A-La2O3, defect pair of a substitutional F impurity at the O site and an O vacancy (F_O–V_O), charge -2, spin 3/2, on the O site with 6 La at a mean 2.73 Å and the O site with 4 La at a mean 2.39 Å, about Cs symmetry, nucleus: La with 5 O at 2.35 to 3.02 Å and 1 F at 2.91 Å, with the most spin, mean of 2 alike by PBEsol on HSE06 geometries (remark: hardly checked against measurements for such a metal; the ground state is unsure; the orbital term is left out, and may be large; the isotropic part lacks core polarization) => isotropic part of the ¹³⁹La hyperfine tensor 37.1 MHz, ¹³⁹La dipolar hyperfine term A_dip (A∥ = A_iso + 2A_dip) 2.50 MHz